DFT results

| crystal | symmetry | system | theory | remark | calculated band gap of the perfect crystal [eV] |
|---|---|---|---|---|---|
| cubic As1 B1 | F-43m, No. 216 | intrinsic-type stacking fault on the (111) plane, εxx = εyy = −2% with x and y in the plane, one per 47 Å in a periodic cell | HSE06 on r2SCAN geometries | not checked against measurements | 1.695 |
| hexagonal Ga1 N1 | P6_3mc, No. 186 | intrinsic I1 fault on the (0001) plane, εxx = εyy = −2% with x and y in the plane, one per 50 Å in a periodic cell | r²SCAN | not checked against measurements | 2.440 |
| cubic S1 Zn1 | F-43m, No. 216 | (111) CTB, rotation-type twin, biaxially compressed by 2% in the fault plane, boundary-to-boundary separation 34 Å | HSE06 on r2SCAN geometries | not checked against measurements | 3.410 |
| hexagonal Cd1 S1 | P6_3mc, No. 186 | inversion boundary (IDB* model) with (11-20) boundary plane, with a periodicity of 30 Å | TASK on r2SCAN geometries | not checked against measurements | 2.770 |
| ZnTe | F-43m | twin lamella three spacings thick on (111), both faces together, repeated every 53 Å | HSE06 on r2SCAN geometries | not checked against measurements | 2.238 |
| cubic Se1 Zn1 | F-43m, No. 216 | intrinsic-type stacking fault on the (111) plane, εxx = εyy = +2% with x and y in the plane, one per 45 Å in a periodic cell | HSE06 on r2SCAN geometries | not checked against measurements | 2.171 |
| SiC | P63mc | stacking fault (2,3) on (0001), 6H polytype, Zhdanov numbers counted towards the Si face, repeated every 43 Å | TASK on r2SCAN geometries | not checked against measurements | 2.718 |
| cubic In1 P1 | F-43m, No. 216 | antiphase boundary with (110) as its boundary plane, after in-plane rigid-body translation from the ideal structure, 3% compressive strain normal to the plane, including work against the constant stress, fault spacing 28 Å | HSE06 on r2SCAN geometries | not checked against measurements | 1.374 |
| InAs | F-43m | coherent twin boundary on (111), a rotation twin, under 3% compressive strain along the plane's normal, counting the work against that constant stress, repeated every 34 Å | r²SCAN | not checked against measurements | 0.163 |
| hexagonal Ga1 P1 | P6_3mc, No. 186 | cubic stacking inclusion, four layers thick, on (0001), interface pair recurring every 57 Å | HSE06 on r2SCAN geometries | not checked against measurements | 2.179 |
| GaAs | P63mc | I3 (T2) stacking fault on (0001), repeated every 53 Å | HSE06 on r2SCAN geometries | - | 1.354 |
| cubic Si | Fd-3m, No. 227 | (111) CTB, with a periodicity of 34 Å | HSE06 on r2SCAN geometries | not checked against measurements | 1.139 |